compound, symmetry, system, method, remark, core-level O 1s binding-energy shift (relative to the perfect crystal) [eV]
rutile SnO2, P42/mnm, "Ga on Sn's site next to Sb on Sn's site, charge 0, atom: O with 1 Sb at 1.98 Å, 1 Ga at 2.08 Å and 1 Sn at 2.08 Å, 2.0 Å from the defect", HSE06 ΔSCF on r2SCAN geometries, such values missed their lab check, 0.05